DFT results

Q: What does GGA-PBEsol give for CaBiSe<sub>2</sub>Br (C2/m)?
A: The atomic volume is 29 Å³ per atom.

Q: What does r²SCAN give for TiIrSi (Pnma) (+1% uniaxial strain along [001])?
A: The atomic volume is 15 Å³ per atom.

Q: What does GGA-PBEsol give for CdZn3Te4 (P-4m2)?
A: The atomic volume is 29 Å³ per atom.

Task: estimate the GGA-PBEsol result for RuB (P-6m2) (-0.8% uniaxial strain along [11-20]).
Answer: atomic volume 10 Å³ per atom

Q: What does PET-OMat-S (machine-learned potential) give for RbCrVCl<sub>6</sub> (P-31m)?
A: The atomic volume is 29 Å³ per atom.

Q: What does PET-OMat-S (machine-learned potential) give for CdHgSSe (P3m1)?
A: The atomic volume is 28 Å³ per atom.

Task: estimate the GGA-PBEsol result for LaInS<sub>2</sub> (R-3m).
Answer: atomic volume 28 Å³ per atom

Task: estimate the GGA-PBEsol result for BaSrZr2O6 (R3m) (at 20 GPa).
Answer: atomic volume 13 Å³ per atom